crystal & case & functional & remark & E(lowest split CBM level, doped) − E_CBM(undoped) [eV] & spectral weight carried by the lowest level arising from the conduction-band-edge splitting [%] & change in energy on doping of the second-lowest level arising from the conduction band edge splitting [eV] & unfolding weight of the second CBM sublevel in order of increasing energy [%] \\
\hline
ZnO (P63mc) at a doping level of 2.6×10²¹ cm⁻³ (6.25% substitution of Zn by Pb) & without spin-orbit coupling, periodic arrangement of neutral dopant atoms, undoped bulk r2SCAN cell dimensions & TASK on r²SCAN geometries & not checked against measurements; the conduction band edge is ill-defined & -1.959 & 30 & 0.809 & 57 \\